DFT results

1. HZO (HfZrO$_{4}$) (Pc, monoclinic), $\mathrm{Ta_{Hf}}$–$\mathrm{N_{O}}$ complex, polar orthorhombic phase, Hf and Zr in alternate (001) planes, charge 0, on the O site with 2 Hf at 2.13 to 2.25 Å and 2 Zr at 2.13 to 2.26 Å, atom: N with 1 Ta at 1.97 Å, 2 Zr at 2.12 to 2.23 Å, 1 Hf at 2.25 Å and 2 O at 2.50 to 2.51 Å, part of the defect: PBEsol ΔSCF on r2SCAN geometries (remark: such values missed their lab check) N 1s BE shift referenced to the nitrogen-on-oxygen defect with charge -1 0.52 eV
2. cubic Y2O3 (Ia-3), Cl on O's site, charge -1, spin 1, about C1 symmetry, nucleus: Y with 6 O at 2.23 to 2.36 Å, 5.45 Å from the atom with the most spin: DD-PBE0 on HSE06 geometries integrated spin magnetization in the atom's Voronoi volume 0.119 electrons
3. CH$_{3}$CH(CH$_{3}$)NC(CH)NCH(CH$_{3}$)CH$_{3}$ adsorbed on CoSi$_{2}$(110) exposing both Co and Si atoms: rev-vdW-DF2 shortest C–Si bond length between adsorbate and surface 1.87 Å, shortest C–Co bond length between adsorbate and surface 2.06 Å, shortest H–Co bond length between adsorbate and surface 1.79 Å, shortest N–Si bond length between adsorbate and surface 1.88 Å, shortest N–Co bond length between adsorbate and surface 2.07 Å, d(C–H) in the adsorbate 1.16 Å
4. aqueous [Zr(C7H5O3)(OH)3(H2O)2], distorted octahedral, singlet, ligand bound by 1 carboxyl O, protonated at phenolic O; ligand, in any protonation state: salicylate: B3LYP-D4/C-PCM with no outer waters internuclear distance between the most positively charged H and the O bonded to it 0.970 Å, zero-point vibrational energy 508.5 kJ mol⁻¹, coordination number of Zr 6